{"compound": "bare Mo(110)", "system": "Cl atom (bonded to W) of intact adsorbed WOCl4, coverage 0.89 per nm²", "method": "r²SCAN+rVV10", "remark": "partly dissociated, with a bond stretched by over 18%; at best metastable, as a reacted form is lower", "Cl-W bond distance [angstrom]": 2.35, "height relative to the topmost heavy atom of the surface before adsorption [angstrom]": 4.3}